Relaxed structures from a DFT study of In on Ga's site next to Mg on Ga's site in Ga2O3 (C2/m); on the Ga site with 6 O at a mean 2.00 Å and the Ga site with 6 O at a mean 2.00 Å

They can include metastable forms, forms that only their symmetry keeps from distorting, and reference structures, such as a clean host or a free molecule. Many lattices were held, and may come from another functional. Learned potentials proposed many of the starting structures, and made any amorphous part.

A supercell with the defect (66 Ga, 1 In, 1 Mg and 102 O atoms, net moment 1 μB), relaxed in HSE06:
170
Lattice="-3.3507 -4.5598 -11.2842 -1.3888 -12.1593 5.641 -10.8679 6.0797 -5.6454" pbc="T T T"
Ga -13.521 1.517 -15.263
O -13.033 -4.575 -13.506
O -13.067 -1.52 -13.495
O -13.058 1.52 -13.492
Ga -10.179 -3.051 -12.955
Ga -10.185 -0.016 -12.946
O -9.19 -4.572 -12.679
O -9.197 -1.534 -12.658
Ga -13.391 -6.088 -12.344
Ga -13.393 -3.05 -12.344
Ga -13.41 -0.001 -12.332
O -11.505 -6.101 -11.667
O -11.519 -3.043 -11.661
O -5.385 -4.56 -11.649
O -11.523 -0.004 -11.65
O -13.567 -7.608 -10.937
O -7.434 -6.078 -10.934
O -13.563 -4.571 -10.94
O -7.449 -3.051 -10.921
O -13.573 -1.522 -10.932
Ga -11.688 -4.547 -10.259
Ga -11.703 -10.661 -10.23
Ga -11.688 -7.597 -10.221
Ga -5.547 -6.08 -10.224
Ga -5.544 -3.045 -10.248
Ga -11.695 -1.511 -10.244
Ga -11.686 1.524 -10.238
O -9.786 -4.543 -9.953
O -9.763 -7.606 -9.883
O -3.636 -6.082 -9.913
O -9.785 -1.513 -9.919
O -9.785 1.517 -9.912
Ga -8.79 -6.053 -9.663
Ga -8.784 -9.154 -9.647
Ga -8.796 -3.031 -9.628
Ga -8.79 0.002 -9.637
O -12.041 -12.172 -9.077
O -12.061 -9.137 -9.098
O -5.888 -7.604 -9.072
O -12.052 -6.062 -9.11
O -5.87 -4.553 -9.084
O -12.037 -3.032 -9.093
O -5.887 -1.527 -9.095
O -12.044 0.008 -9.083
O -12.022 3.047 -9.075
O -8.34 -12.199 -7.854
O -8.285 -9.27 -7.913
O -8.269 -5.933 -7.923
O -8.359 -2.997 -7.852
O -8.337 0.021 -7.863
Ga -5.434 -10.655 -7.302
Ga -11.631 -9.152 -7.322
Ga -5.387 -7.623 -7.303
Ga -11.636 -6.045 -7.327
Ga -5.449 -4.552 -7.302
Ga -11.588 -3.026 -7.317
Ga -5.419 -1.513 -7.334
Ga -11.582 0.013 -7.312
Ga -11.559 3.049 -7.304
O -10.722 -7.597 -7.074
O -4.43 -12.175 -7.031
O -10.599 -10.647 -7.031
O -4.415 -9.153 -7.035
O -4.45 -6.07 -7.013
O -10.607 -4.549 -7.037
O -4.448 -3.032 -7.008
O -10.6 -1.507 -7.018
O -10.586 1.524 -7.016
O -10.569 4.569 -7.025
Ga -8.673 -13.702 -6.688
Ga -8.67 -10.695 -6.684
In -8.676 -7.596 -6.703
Ga -8.68 -4.514 -6.678
Ga -2.546 -3.042 -6.683
Ga -8.693 -1.484 -6.715
Ga -8.675 1.529 -6.691
O -6.774 -13.695 -6.01
O -6.761 -10.689 -6.002
O -12.926 -9.129 -5.994
O -6.673 -7.693 -5.993
O -12.928 -6.07 -5.993
O -6.774 -4.463 -6.012
O -6.773 -1.479 -6.047
O -6.776 1.523 -6.011
O -8.837 -12.19 -5.286
O -8.861 -5.948 -5.259
O -2.698 -4.55 -5.283
O -8.832 -3.012 -5.267
O -2.712 -1.524 -5.272
O -8.836 0.005 -5.292
O -8.833 3.038 -5.282
O -8.83 -9.237 -5.246
Mg -6.905 -6.14 -4.655
Ga -6.907 -2.953 -4.731
Ga -6.924 -12.168 -4.608
Ga -6.916 -9.136 -4.568
Ga -13.068 -7.601 -4.596
Ga -6.942 0.027 -4.608
Ga -6.947 3.041 -4.603
O -5.019 -15.2 -4.273
O -5.007 -12.169 -4.271
O -11.143 -7.604 -4.288
O -11.186 -4.544 -4.262
O -11.165 -1.513 -4.273
O -5.032 -0.003 -4.276
O -11.154 1.52 -4.274
O -4.999 -9.133 -4.247
O -4.987 -6.061 -4.209
O -5.043 -3.057 -4.237
Ga -4.027 -13.686 -3.978
Ga -4.017 -10.65 -3.975
Ga -10.169 -9.134 -3.97
Ga -4.037 -7.592 -3.971
Ga -10.19 -6.063 -3.989
Ga -4.007 -4.567 -3.967
Ga -10.19 -3.032 -3.99
Ga -4.047 -1.522 -3.976
Ga -10.17 0.001 -3.986
Ga -10.165 3.038 -3.984
O -7.264 -1.516 -3.475
O -7.259 -10.676 -3.432
O -7.336 -7.679 -3.417
O -7.293 1.522 -3.442
O -7.223 -4.484 -3.347
O -3.573 -13.683 -2.201
O -3.565 -10.65 -2.197
O -9.732 -9.119 -2.198
O -3.562 -7.609 -2.194
O -9.694 -6.058 -2.218
O -3.559 -4.549 -2.19
O -9.676 -3.062 -2.227
O -3.575 -1.521 -2.21
O -3.587 1.505 -2.207
Ga -6.817 -10.64 -1.662
Ga -6.842 -7.624 -1.687
Ga -6.833 -1.524 -1.697
Ga -6.768 -4.56 -1.491
O -5.829 -12.16 -1.37
O -5.831 -9.126 -1.352
O -5.829 -6.1 -1.385
O -11.967 -4.56 -1.383
O -5.817 -3.026 -1.356
Ga -10.048 -7.592 -1.059
Ga -3.907 -6.088 -1.054
Ga -3.933 -12.162 -1.038
Ga -3.926 -9.122 -1.046
Ga -10.068 -4.559 -1.047
Ga -3.893 -3.034 -1.044
Ga -3.926 -0.007 -1.049
O -2.044 -9.114 -0.357
O -8.171 -7.6 -0.367
O -2.037 -6.073 -0.357
O -2.024 -3.032 -0.353
O -8.173 -4.559 -0.336
O -4.1 -10.636 0.37
O -4.095 -7.593 0.369
O -10.228 -6.085 0.35
O -4.094 -4.56 0.35
Ga -2.22 -10.634 1.054
Ga -2.21 -7.6 1.05
Ga -2.2 -4.564 1.057
O -6.44 -6.098 1.331
O -6.431 -9.127 1.374
Ga -5.438 -10.641 1.663
Ga -5.441 -7.608 1.657
O -2.544 -12.163 2.207
O -2.559 -9.116 2.209
O -2.531 -6.085 2.206
Ga -2.091 -12.158 3.979
Ga -2.09 -9.122 3.977
